Calculated properties

compound & symmetry & system & functional & remark & result \\
\hline
hexagonal boron nitride & - & Mg atom occupying a B lattice site (MgB), total magnetization (μB): 1 for q = 0, 0 for q = -1 & DD-r2SCAN & it has rearranged away from the named sites; from an extrapolated curve; such barriers missed their lab check, and real ones can be far lower & classical barrier to hole trapping by the defect in charge state -1, from configuration-coordinate curves 1.57 eV \\
anatase (titanium(IV) oxide) & - & Cu atom occupying a Ti lattice site (CuTi), total magnetization (μB): 4 for q = +1, 3 for q = 0 & HSE06 hybrid DFT & the same atoms are lower as another defect; the host also self-traps holes; from an extrapolated curve; such barriers missed their lab check, and real ones can be far lower & classical barrier to hole trapping by the defect in charge state 0, from configuration-coordinate curves 0.02 eV; Marcus barrier for hole capture in charge state 0 0.02 eV \\
bixbyite indium sesquioxide & Ia-3 & Ir atom occupying an In lattice site (IrIn), 6-fold O-coordinated In site, mean distance 2.18 Å, total magnetic moment 2 μB for q = +2 and 1 μB for q = +1 & DD-r2SCAN & the host also self-traps holes; from an extrapolated curve; such barriers missed their lab check, and real ones can be far lower & classical barrier to hole trapping by the defect in charge state +1, from configuration-coordinate curves 0.29 eV \\
alpha-quartz SiO2 & P3221 & P on Si's site next to P on Si's site, net spin 0 μB at charge +2 and 1 μB at charge +1 & DD-r2SCAN & one charge is never the lowest (negative U); the pair isn't bound at some charges; one vibration describes it poorly; such barriers missed their lab check, and real ones can be far lower & classical barrier to hole trapping by the defect in charge state +1, from configuration-coordinate curves 0.74 eV \\
indium gallium zinc oxide & P2/m & Mg–N complex (MgZn–NO), cation-ordered model, O sublattice site surrounded by 2 Ga + 2 Zn at 1.99 Å on average, spin moment 1 μB at charge +2 and 0 μB at charge +1, higher-energy local minimum at charge +1 & r2SCAN meta-GGA & one charge is never the lowest (negative U); the pair isn't bound at some charges; from an extrapolated curve; such barriers missed their lab check, and real ones can be far lower & ΔE$_{b}$ for electron capture, q = +2 (classical, from potential energy curves along the configuration coordinate) 0.00 eV; activation barrier for capture of an electron at charge +2, Marcus model 0.01 eV; Marcus barrier for hole capture in charge state +1 0.08 eV \\
corundum (aluminium oxide) & - & C atom occupying an O lattice site (CO), total magnetization (μB): 2 for q = 0, 1 for q = -1 & DD-r2SCAN & from an extrapolated curve; such barriers missed their lab check, and real ones can be far lower & classical barrier to hole trapping by the defect in charge state -1, from configuration-coordinate curves 2.13 eV \\
zinc-blende indium monophosphide & - & Re atom occupying an In lattice site (ReIn), total magnetization (μB): 2 for q = +2, 1 for q = +1 & HISS & such barriers missed their lab check, and real ones can be far lower & classical barrier to hole trapping by the defect in charge state +1, from configuration-coordinate curves 0.05 eV; Marcus barrier for hole capture in charge state +1 0.05 eV \\
hafnium zirconate & Pc & N atom occupying an O lattice site (NO), 2Hf+1Zr-coordinated O site (mean 2.11 Å), net spin polarization 0 μB in the +1 charge state and 1 μB in the 0 charge state & DD-r2SCAN & a lower electronic state was found; one charge is never the lowest (negative U); one vibration describes it poorly; the host also self-traps holes; such barriers missed their lab check, and real ones can be far lower & classical barrier to hole trapping by the defect in charge state 0, from configuration-coordinate curves 0.01 eV \\